Calculations on thermal ALD of Pt on Pt(111) from PtF6, then (CH3)2NNH2 (doses: 10 Pa for 2 s then 100 Pa for 10 s, with 5 s purges) with a mean-field microkinetic model on r2SCAN+rVV10//rev-vdW-DF2 (worse than guessing on published processes) (remark: this model missed its lab check; no growth of Pt, with solid PtF4 favoured; that may be false, as this functional puts deposition too far uphill) yield a net growth per cycle (GPC) of Pt at 100 °C of 0.00 atoms/nm².